Zr4NiPdP2 (Pm, #6)
functional: SCAN
remark: doubtful: it includes the strain energy of another functional's geometry
formation energy per atom: -1.12 eV/atom

InAl5NAs5 (Pmm2)
functional: GGA-PBEsol
formation energy per atom: -0.35 eV/atom

Mg7NiO8 (P4/mmm, #123)
functional: r²SCAN
formation energy per atom: -2.81 eV/atom

C9H5N (P-1, #2)
functional: PBEsol+D3(BJ)
remark: doubtful: it includes the strain energy of another functional's geometry
formation energy per atom: 0.34 eV/atom